When tetragonal WNi9Al2 (P4/mmm) is calculated with r2SCAN, the unscreened plasma energy of free electrons is 2.28 eV, the least unscreened plasma energy over polarisations is 1.56 eV, the lowest plasmon is 18.40 eV, the plasmonic quality −ε1/ε2 at 633 nm is 0.17, the sunlight absorbed by an opaque piece is 35 % and the daylight through a 10 nm film is 15 %.
We ran r2SCAN on monoclinic Ca2Zn2Al3 (C2/m) and found that its unscreened plasma energy of free electrons is 4.71 eV, its least unscreened plasma energy over polarisations is 4.10 eV, its lowest plasmon is 12.71 eV, its plasmonic quality −ε1/ε2 at 633 nm is 0.28, its sunlight absorbed by an opaque piece is 35 % and its daylight through a 10 nm film is 21 %.
When rhombohedral Sn3S4 (R-3m) is calculated with r2SCAN+rVV10, the unscreened plasma energy of free electrons is 2.32 eV, the least unscreened plasma energy over polarisations is 1.52 eV, the lowest plasmon is 1.46 eV, the width of clear window above plasmon is 0.00 eV, the sunlight absorbed by an opaque piece is 57 % and the daylight through a 10 nm film is 56 %.
When orthorhombic LaMg5Cu2 (Immm) is calculated with r2SCAN, the unscreened plasma energy of free electrons is 5.14 eV, the least unscreened plasma energy over polarisations is 4.47 eV, the lowest plasmon is 10.88 eV, the plasmonic quality −ε1/ε2 at 633 nm is 1.0, the sunlight absorbed by an opaque piece is 28 % and the daylight through a 10 nm film is 32 %.
When monoclinic YPtAl11 (C2/m) is calculated with r2SCAN, the unscreened plasma energy of free electrons is 5.93 eV, the least unscreened plasma energy over polarisations is 4.86 eV, the lowest plasmon is 15.95 eV, the plasmonic quality −ε1/ε2 at 633 nm is 0.91, the sunlight absorbed by an opaque piece is 21 % and the daylight through a 10 nm film is 13 %.
We ran r2SCAN+rVV10 on CaInSe2 (P4/mmm) and found that its unscreened plasma energy of free electrons is 4.40 eV, its least unscreened plasma energy over polarisations is 3.74 eV, its lowest plasmon is 1.63 eV, its interband onset is 2.34 eV, its width of clear window above plasmon is 0.71 eV and its sunlight absorbed by an opaque piece is 56 %.
When Sr3Zn4Si4 (Immm) is calculated with r2SCAN, the unscreened plasma energy of free electrons is 3.07 eV, the least unscreened plasma energy over polarisations is 1.31 eV, the lowest plasmon is 12.92 eV, the sunlight absorbed by an opaque piece is 55 %, the daylight through a 10 nm film is 27 % and the width of hyperbolic range is 0.32 eV.
When NiCu3Au4 (Pmmm) is calculated with r2SCAN, the unscreened plasma energy of free electrons is 6.80 eV, the least unscreened plasma energy over polarisations is 6.68 eV, the plasmonic quality −ε1/ε2 at 633 nm is 0.99, the sunlight absorbed by an opaque piece is 27 %, the daylight through a 10 nm film is 32 % and the width of hyperbolic range is 0.00 eV.
We ran r2SCAN on Cu6AuGe (P-6m2) and found that its unscreened plasma energy of free electrons is 5.98 eV, its least unscreened plasma energy over polarisations is 5.46 eV, its lowest plasmon is 12.64 eV, its plasmonic quality −ε1/ε2 at 633 nm is 1.2, its sunlight absorbed by an opaque piece is 24 % and its daylight through a 10 nm film is 29 %.
When rhombohedral tin sesquiselenide (R-3c) is calculated with r2SCAN+rVV10, the unscreened plasma energy of free electrons is 2.57 eV, the least unscreened plasma energy over polarisations is 2.22 eV, the lowest plasmon is 1.28 eV, the width of clear window above plasmon is 0.00 eV, the sunlight absorbed by an opaque piece is 59 % and the daylight through a 10 nm film is 34 %.
When orthorhombic TiIr2 (Cmmm) is calculated with r2SCAN, the unscreened plasma energy of free electrons is 5.21 eV, the least unscreened plasma energy over polarisations is 4.06 eV, the lowest plasmon is 13.03 eV, the sunlight absorbed by an opaque piece is 40 %, the daylight through a 10 nm film is 11 % and the width of hyperbolic range is 0.00 eV.
We ran r2SCAN on orthorhombic manganese tetraboride (Immm) and found that its unscreened plasma energy of free electrons is 2.63 eV, its least unscreened plasma energy over polarisations is 1.54 eV, its sunlight absorbed by an opaque piece is 58 %, its daylight through a 10 nm film is 32 %, its width of hyperbolic range is 0.01 eV and its mean interband ε2 from 800 to 2500 nm is 11.
We ran r2SCAN on YNiSiC (P4/nmm) and found that its unscreened plasma energy of free electrons is 3.54 eV, its least unscreened plasma energy over polarisations is 3.47 eV, its lowest plasmon is 17.64 eV, its sunlight absorbed by an opaque piece is 53 %, its daylight through a 10 nm film is 37 % and its width of hyperbolic range is 0.00 eV.
When tetragonal LaHfRh (P4/nmm) is calculated with r2SCAN, the unscreened plasma energy of free electrons is 4.45 eV, the least unscreened plasma energy over polarisations is 4.07 eV, the lowest plasmon is 12.32 eV, the sunlight absorbed by an opaque piece is 46 %, the daylight through a 10 nm film is 28 % and the width of hyperbolic range is 0.00 eV.
When orthorhombic Sc3ZrBi4 (Cmmm) is calculated with r2SCAN+rVV10, the unscreened plasma energy of free electrons is 3.37 eV, the least unscreened plasma energy over polarisations is 3.25 eV, the lowest plasmon is 15.60 eV, the sunlight absorbed by an opaque piece is 54 %, the daylight through a 10 nm film is 26 % and the width of hyperbolic range is 0.00 eV.
We ran r2SCAN on Ti5Co2 (C2/c) and found that its unscreened plasma energy of free electrons is 1.58 eV, its least unscreened plasma energy over polarisations is 1.18 eV, its lowest plasmon is 15.73 eV, its sunlight absorbed by an opaque piece is 42 %, its daylight through a 10 nm film is 18 % and its width of hyperbolic range is 0.00 eV.
When La4In5Ge2 (P2/m) is calculated with r2SCAN, the unscreened plasma energy of free electrons is 2.90 eV, the least unscreened plasma energy over polarisations is 2.59 eV, the lowest plasmon is 12.10 eV, the plasmonic quality −ε1/ε2 at 633 nm is 0.06, the sunlight absorbed by an opaque piece is 45 % and the daylight through a 10 nm film is 26 %.
We ran r2SCAN on orthorhombic Ta2Nb3W (Cmmm) and found that its unscreened plasma energy of free electrons is 7.25 eV, its least unscreened plasma energy over polarisations is 6.91 eV, its lowest plasmon is 11.72 eV, its plasmonic quality −ε1/ε2 at 633 nm is 0.02, its sunlight absorbed by an opaque piece is 33 % and its daylight through a 10 nm film is 24 %.
We ran r2SCAN on rhombohedral Hf2BTe (R-3m) and found that its unscreened plasma energy of free electrons is 4.19 eV, its least unscreened plasma energy over polarisations is 1.61 eV, its lowest plasmon is 18.49 eV, its sunlight absorbed by an opaque piece is 54 %, its daylight through a 10 nm film is 37 % and its width of hyperbolic range is 0.54 eV.
When Pd8SnTe2 (C2/m) is calculated with r2SCAN, the unscreened plasma energy of free electrons is 3.69 eV, the least unscreened plasma energy over polarisations is 2.91 eV, the lowest plasmon is 13.35 eV, the plasmonic quality −ε1/ε2 at 633 nm is 0.44, the sunlight absorbed by an opaque piece is 37 % and the daylight through a 10 nm film is 27 %.
We ran r2SCAN on tetragonal LaMnRuC2 (I-4m2) and found that its unscreened plasma energy of free electrons is 3.61 eV, its least unscreened plasma energy over polarisations is 2.75 eV, its lowest plasmon is 11.92 eV, its sunlight absorbed by an opaque piece is 48 %, its daylight through a 10 nm film is 25 % and its width of hyperbolic range is 0.00 eV.
When rhombohedral La3Ni7Cu2 (R-3m) is calculated with r2SCAN, the unscreened plasma energy of free electrons is 2.90 eV, the least unscreened plasma energy over polarisations is 2.50 eV, the lowest plasmon is 10.05 eV, the plasmonic quality −ε1/ε2 at 633 nm is 0.11, the sunlight absorbed by an opaque piece is 40 % and the daylight through a 10 nm film is 21 %.
When orthorhombic BaAg2Al4 (Cmmm) is calculated with r2SCAN, the unscreened plasma energy of free electrons is 6.29 eV, the least unscreened plasma energy over polarisations is 3.75 eV, the lowest plasmon is 11.44 eV, the plasmonic quality −ε1/ε2 at 633 nm is 0.71, the sunlight absorbed by an opaque piece is 28 % and the daylight through a 10 nm film is 21 %.
When tetragonal ScTa2Fe3 (P4/mmm) is calculated with r2SCAN, the unscreened plasma energy of free electrons is 3.22 eV, the lowest plasmon is 19.44 eV, the sunlight absorbed by an opaque piece is 44 %, the daylight through a 10 nm film is 19 % and the mean interband ε2 from 800 to 2500 nm is 33.